{"compound": "TiSiC2", "space_group": "R3m", "method": "r²SCAN", "remark": "doubtful: it includes the strain energy of another functional's geometry", "formation energy from the elements [eV per atom]": -0.23}
{"compound": "Co₃IrSi₈", "space_group": "C2/m, monoclinic", "method": "PBEsol", "formation energy from the elements [eV per atom]": -0.56}
{"compound": "InAlO3", "space_group": "C2/m", "method": "PBE", "formation energy from the elements [eV per atom]": -2.17}
{"compound": "rock-salt NaF", "space_group": "Fm-3m", "method": "PBE", "formation energy from the elements [eV per atom]": -2.72, "measured": "formation enthalpy -574 kJ/mol (298 K)"}